Calculated properties

ωB97M(2)//PBE0-D3(BJ) gives the gas-phase reaction Ta(NtBu)Et3 → Ta(NtBu)Et2 + Et a bond dissociation energy at 298 K (as an enthalpy) of 313.0 kJ mol⁻¹. r2SCAN on HSE06 geometries predicts that a N_C-Vac_Si pair in 4H-SiC (4H polytype, charge 0, spin 3/2, on the hexagonal site of C and the quasi-cubic site of Si, about Cs symmetry, nucleus: Si with 4 C at 1.85 to 1.89 Å, 1.85 Å from the atom with the most spin, mean of 4 alike) (remark: a state with opposed spins is lower; not HSE06's ground state; the isotropic part lacks core polarization) has an isotropic HFCC of ²⁹Si of 11.0 MHz and a ²⁹Si anisotropic hyperfine parameter b (with A∥ = a + 2b) of 0.26 MHz.